Calculated properties

compound	case	method	remark	ε$_∞$ along a	optical dielectric constant along the b axis	high-frequency dielectric constant along c
perovskite-type CaTiO$_3$ co-doped on the Ti sublattice with 1 Mg and 1 W per 8 formula units	lowest-energy config. found, stress = 0, SG P1, pseudocubic a ≤ b ≤ c	LDA	the same calculation in PBEsol on the r2SCAN+rVV10 structure missed its lab check	5.83	5.85	5.79
perovskite BaTiO3 with 4 Pb for Ba in 8 formula units	one quasi-random cell, stress-free, space group P42mc, pseudocubic axes a ≤ b ≤ c	LDA	the same calculation in PBEsol on the r2SCAN+rVV10 structure missed its lab check	7.03	7.03	6.49
(001) superlattice composed of the perovskites BaTiO$_3$ and BaZrO$_3$	2 and 2 cation planes in turn, stress-free, space group Pnc2, pseudocubic axes a ≤ b	LDA	the same calculation in PBEsol on the r2SCAN+rVV10 structure missed its lab check	5.20	5.20	5.47
(111) superlattice composed of the perovskites SrZrO$_3$ and BaZrO$_3$	cation planes per layer: 2/2, stress: 0, space group: P-1, axes: pseudocubic, a ≤ b ≤ c	LDA	the same calculation in PBEsol on the r2SCAN+rVV10 structure missed its lab check	4.79	4.81	4.82